First-principles data

Calculations on neutral interstitial neon in monoclinic Ag2GaAl6 (C2/m) (27 atoms per supercell, pure elements as reference) with PET-OMat-S (machine-learned potential) (remark: doubtful: the cell, or its vacuum, may be too small for this result) yield a defect formation energy of 3.13 eV. Calculations on a neutral vacancy on the yttrium sublattice (site 2 of 2) in monoclinic ordered YSc0.5In0.5N2 (C2/m) (32 atoms per supercell, pure elements as reference) with GGA-PBEsol (remark: doubtful: the cell isn't fully relaxed) yield a defect formation energy of 8.79 eV. With MACE-MPA-0 (machine-learned potential), we obtain for a neutral antimony self-interstitial in cubic CoZnSb (F-43m) (24 atoms per supercell, pure elements as reference) a defect formation energy of 1.19 eV. With PET-OMat-S (machine-learned potential), we obtain for a neutral Fe vacancy in Sc4FeRh3 (I4/mmm) (32-atom cell, from the pure elements) a defect formation energy of 0.17 eV. Calculations on a neutral indium antisite on the arsenic site (next to 1 Al and 3 In) in trigonal ordered In0.5Al0.5As0.5Sb0.5 (P3m1) (32 atoms per supercell, pure elements as reference) with LAK (remark: doubtful: it includes the strain energy of another functional's geometry) yield a defect formation energy of 2.55 eV. Calculations on a neutral vacancy on the vanadium sublattice in trigonal V2SnO6 (P-31m) (27 atoms per supercell, pure elements as reference) with GGA-PBEsol (remark: doubtful) yield a defect formation energy of 4.14 eV. With GGA-PBEsol, we obtain for neutral interstitial hydrogen in orthorhombic ordered AgTe0.5S0.5 (Cmc21) (32 atoms per supercell, pure elements as reference) a defect formation energy of 0.31 eV. With PET-OMat-S (machine-learned potential), we obtain for a neutral vacancy on the barium sublattice (14-fold site) in tetragonal Ba3InSe4Cl (I4/mcm) (36 atoms per supercell, pure elements as reference) a defect formation energy of 6.11 eV.